Simulation summary

## ScTi4N5 [Immm]
r2SCAN results
magnetic moment: 0.0 μ_B/atom

## Na$_5$Li(C$_2$O$_4$)$_3$ [P1]
r2SCAN+rVV10 results
magnetic moment: 0.0 μ_B/atom

## calcium scandium oxide (CaSc$_2$O$_4$) [Pnma]
r2SCAN results
magnetic moment: 0.0 μ_B/atom

## calcium metagermanate perovskite [Pnma]
HSE06 results
magnetic moment: 0.0 μ_B/atom

## magnesium zinc ruthenium oxide Mg$_{24}$Zn$_7$RuO$_{32}$ [Pm-3m]
r2SCAN results
magnetic moment: 0.0 μ_B/atom

## Cu$_3$VTe$_2$Se$_2$ [Cmm2]
r2SCAN+rVV10 results
magnetic moment: 0.0 μ_B/atom

## Y4CuV3O16 [C222]
r2SCAN+U results
remark: the magnetic order is undecided
magnetic moment: 0.2 μ_B/atom

## aluminum vanadium tungsten oxide Al$_{15}$V$_3$W$_{22}$O$_{96}$ [P1]
r2SCAN results
magnetic moment: 0.0 μ_B/atom

## BaF$_{6}$Nb [R$\bar{3}$m, rhombohedral]
r2SCAN results
remark: the magnetic order is undecided
magnetic moment: 0.1 μ_B/atom

## radium scandium indium oxide Ra$_2$Sc$_5$In$_3$O$_2$ [I4/mmm]
r2SCAN results
magnetic moment: 0.0 μ_B/atom

## MnInO$_4$F$_2$ [Cmme]
r2SCAN+rVV10 results
magnetic moment: 0.0 μ_B/atom

## rubidium thorium phosphide RbTh$_2$P$_3$ [P6$_3$/mmc]
HSEsol results
magnetic moment: 0.0 μ_B/atom

## diantimony triselenide (Sb$_2$Se$_3$) [P-3c1]
r2SCAN+D4 results
magnetic moment: 0.0 μ_B/atom

## Hf-Zr-Os-Au compound HfZrOsAu$_2$ [I4mm]
r2SCAN results
remark: the magnetic order is undecided
magnetic moment: 0.0 μ_B/atom

## yttrium cadmium fluoride Y$_4$Cd$_3$F$_{18}$ [I-43m]
r2SCAN results
magnetic moment: 0.0 μ_B/atom

## LaBiGeO6 [P312]
r2SCAN results
magnetic moment: 0.0 μ_B/atom

## ordered In$_{0.5}$Ga$_{1.5}$O$_3$ [P-1]
r2SCAN results
magnetic moment: 0.0 μ_B/atom

## Ti4Al2Sb [P4/nmm]
r2SCAN results
magnetic moment: 0.0 μ_B/atom

## Ta-W-Pt compound TaW$_8$Pt [P4/nmm]
r2SCAN results
magnetic moment: 0.0 μ_B/atom

## Ba(O2)4 [I4/m]
r2SCAN results
magnetic moment: 0.0 μ_B/atom

## cobalt aluminum germanide Co$_2$AlGe$_2$ [P-3m1]
r2SCAN results
magnetic moment: 0.0 μ_B/atom

## CsLi2Sb [R-3m]
r2SCAN+rVV10 results
magnetic moment: 0.0 μ_B/atom

## CuOsO4 [P2/c]
r2SCAN results
magnetic moment: 0.2 μ_B/atom

## PbBi$_{14}$TcAs$_8$S$_{12}$ [Cm]
r2SCAN+rVV10 results
magnetic moment: 0.0 μ_B/atom

## Zn$_4$P$_6$ON$_{12}$ [I-43m]
r2SCAN results
magnetic moment: 0.0 μ_B/atom

## strontium indium nitride Sr$_4$In$_2$N [I4$_1$/amd]
r2SCAN results
magnetic moment: 0.0 μ_B/atom

## lutetium carbide Lu$_2$C [P-3m1]
r2SCAN results
remark: the magnetic order is undecided
magnetic moment: 0.1 μ_B/atom

## CaPbMg$_7$Si$_7$F$_{48}$ [R3]
r2SCAN results
magnetic moment: 0.0 μ_B/atom

## titanium phosphide Ti$_2$P$_3$ [R-3m]
r2SCAN results
magnetic moment: 0.0 μ_B/atom

## barium gallium niobium oxide Ba$_2$GaNbO$_6$ [P-3m1]
r2SCAN results
magnetic moment: 0.0 μ_B/atom

## Hf3Ti4Nb9Ge8C12 [R3m]
r2SCAN results
magnetic moment: 0.0 μ_B/atom

## Ni-Cu-Al compound Ni$_3$CuAl$_4$ [Im-3m]
r2SCAN results
magnetic moment: 0.0 μ_B/atom